First-principles data

Ge:Ga (N_Ga = 10^20.37 cm⁻³, T_growth = 900 °C) by HSE (25% exact exchange in Si, 33% in Ge) → EA − EV 0.00983 eV
NbN on 2.5 nm HfO2 and 0.4 nm SiO2, cap plane with 3 Sc, oxygen plane with 2 N by DFT (PBE) → work per unit area to separate the interface into two free surfaces 4.29 J/m^2
SiO2: α-quartz with 1 N and 1 O added, structure 6d161e by PBEsol → net change in energy since the start -0.69 eV
PbU2O7 (space group R-3m) by r2SCAN meta-GGA → atomic volume 13.6 Å^3/atom